Calculated properties

Calculations on a surface Ru atom (bonded to O and 9 Ru, and to Cl of the adsorbate; 1.1 Å below the adsorbate-free surface's top heavy atom; one of 4 alike) beside reacted Si2Cl6 (split into Cl4Si2 (on O and Ru) and 2 × Cl (on Ru)) on Ru(0001) surface with a 1/4 ML p(2×2) oxygen adlayer in hcp hollow sites (adsorbate coverage of 0.99 per nm²) with r2SCAN on r2SCAN+rVV10 geometries (remark: other products may be lower) yield a Ru Bader charge (ground state) of 0.36 e and a final-state Bader charge of Ru, including the core-hole charge of 0.04 e.